{"compound": "α-quartz SiO2(0001) with 9.7 geminal silanols per nm²", "system": "surface O atom (bonded to H, and to C of the adsorbate; accepting an H bond from O, donating an H bond to O; 0.6 Å above the adsorbate-free surface's top heavy atom) beside reacted CH2 (turned into CH3O (with OH from the slab, on Si)), coverage 0.70 per nm²", "method": "HSE06 ΔSCF on r2SCAN+rVV10 geometries", "remark": "its lab check passed, but had no case like this; other products may be lower", "BE(O 1s) relative to E_vac of the surface prior to adsorption (single-line experimental calibration) [eV]": 538.62, "O 1s core-level shift with respect to the substrate line [eV]": 0.64}
{"compound": "hydroxyl-terminated wurtzite ZnO(0001) with bridging OH at a surface density of 5.6 nm⁻²", "system": "surface O atom (bonded to H and 3 Zn; level with the surface's top heavy atom; one of 6 alike)", "method": "PBEsol ΔSCF on r2SCAN+rVV10 geometries", "remark": "the slab has an unscreened polarization field", "binding energy E_b of the oxygen 1s level with respect to the vacuum level on a scale anchored to one measured peak [eV]": 534.68}
{"compound": "H/Si0.5Ge0.5(100)-(2×1) with two H per dimer, one on each atom", "system": "O atom (in C4H12HfO4; bonded to C and Hf, and to Si of the surface) of reacted Hf(OMe)4 (inserted into a surface Ge-Si bond), adsorbate coverage of 0.82 per nm²", "method": "r2SCAN ΔSCF on r2SCAN+rVV10 geometries", "remark": "its lab check passed, but had no case like this; one random arrangement of the alloy; other products may be lower", "BE(O 1s) relative to E_vac of the surface prior to adsorption (single-line experimental calibration) [eV]": 537.68}
{"compound": "hydroxylated monoclinic HfO2(-111) surface (2.3 terminal OH/nm², 2.3 bridging OH/nm²)", "system": "surface O atom (bonded to 2 Hf; 0.7 Å below the adsorbate-free surface's top heavy atom) beside the adsorbed product of the step O-H* + (O)2Hf(NEtMe)2* → (O)3Hf(NEtMe)* + HNEtMe (earlier: Hf(NEtMe)4 binds at O-H and loses NEtMe as HNEtMe, then the grafted group loses NEtMe as HNEtMe to another O-H), adsorbate coverage of 0.76 per nm²", "method": "PBEsol ΔSCF on r2SCAN+rVV10 geometries", "remark": "its lab check passed, but had no case like this; the product may have lower forms", "BE(O 1s) relative to E_vac of the surface prior to adsorption (single-line experimental calibration) [eV]": 534.48, "O 1s core-level shift with respect to the substrate line [eV]": -0.86}
{"compound": "bare (0001) surface of α-Al2O3", "system": "surface O atom (bonded to 3 Al, and to Ga of the adsorbate; 0.1 Å above the adsorbate-free surface's top heavy atom; one of 2 alike) beside reacted GaEt3 (split into C4H10Ga (on Al and O) and C2H5 (on Al)), adsorbate coverage of 0.73 per nm²", "method": "r2SCAN ΔSCF on r2SCAN+rVV10 geometries", "remark": "its lab check passed, but had no case like this; other products may be lower", "BE(O 1s) relative to E_vac of the surface prior to adsorption (single-line experimental calibration) [eV]": 536.07, "O 1s core-level shift with respect to the substrate line [eV]": 0.73, "initial-state part of BE(O 1s) − BE(substrate O 1s) [eV]": 0.93, "final-state component of the O 1s CLS (referenced to the substrate line) [eV]": -0.20}
{"compound": "bare Co(0001)", "system": "O atom (in OH; bonded to H, and to 3 Co of the surface; one of 2 alike) of reacted H2O2 (split into 2 × OH (on Co)), coverage 1.19 per nm²", "method": "PBEsol ΔSCF on r2SCAN+rVV10 geometries", "remark": "other products may be lower", "O 1s core-level binding energy relative to E_F (calibrated against one experimental peak) [eV]": 531.78}
{"compound": "bare a-InGaZnO4", "system": "surface O atom (bonded to Ga and In, and to Si of the adsorbate; 0.1 Å below the adsorbate-free surface's top heavy atom) beside intact adsorbed SiH3(NMe2), adsorbate coverage of 0.86 per nm²", "method": "r2SCAN ΔSCF on r2SCAN+rVV10 geometries", "remark": "its lab check passed, but had no case like this; one small patch, and a learned potential made the glass; at best metastable, as a reacted form is lower", "BE(O 1s) relative to E_vac of the surface prior to adsorption (single-line experimental calibration) [eV]": 536.86, "O 1s core-level shift with respect to the substrate line [eV]": 0.83, "initial-state part of BE(O 1s) − BE(substrate O 1s) [eV]": 0.42, "final-state component of the O 1s CLS (referenced to the substrate line) [eV]": 0.41}
{"compound": "O-covered Ir(111) (0.25 ML, fcc sites, 2×2)", "system": "O atom (in CO; bonded to C) of reacted Mo(CO)6 (split into C5MoO5 (on Ir and O) and CO (on Ir)), adsorbate coverage of 0.98 per nm²", "method": "RPBE ΔSCF on r2SCAN+rVV10 geometries", "remark": "its lab check passed, but had no case like this; other products may be lower", "O 1s core-level binding energy relative to E_F (calibrated against one experimental peak) [eV]": 530.26}
{"compound": "uncovered (0001) face of ruthenium", "system": "O atom (bonded to H and C, and to Ru of the surface) of intact adsorbed CF3COOH, adsorbate coverage of 0.99 per nm²", "method": "RPBE ΔSCF on r2SCAN+rVV10 geometries", "remark": "its lab check passed, but had no case like this", "O 1s core-level binding energy relative to E_F (calibrated against one experimental peak) [eV]": 532.50}
{"compound": "TiN(111), with a full layer of O in the places of the next N, and H on one O in three", "system": "O atom (bonded to O, and to Ti of the surface; one of 2 alike) of intact adsorbed O2, coverage 1.08 per nm²", "method": "r2SCAN ΔSCF on r2SCAN+rVV10 geometries", "remark": "its lab check passed, but had no case like this; an idealized termination; at best metastable, as a reacted form is lower; a bond of the surface opens", "O 1s core-level binding energy relative to E_F (calibrated against one experimental peak) [eV]": 531.44}